Formula; Symmetry; System; Functional; Remark; Result
m-HfO₂; -; Nb_Hf–V_O, at the O site with 3 Hf neighbors (average distance 2.08 Å), spin moment 1 μB in the +2 charge state and 0 μB in the +1 charge state; HSE06; "a lower electronic state was found; such values missed their lab check"; emission linewidth at 0 K for electron capture by the +2 charge state 0.46 eV
β-Si₃N₄; P6₃/m; V_N–V_Si, 3-fold Si-coordinated N site, mean distance 1.73 Å, total magnetic moment 1 μB for q = 0 and 0 μB for q = -1, metastable configuration for q = -1; r²SCAN; such values missed their lab check; "emission linewidth at 0 K for electron capture by the 0 charge state 0.56 eV; emission bandwidth at 0 K for hole capture by a center of charge -1 0.46 eV"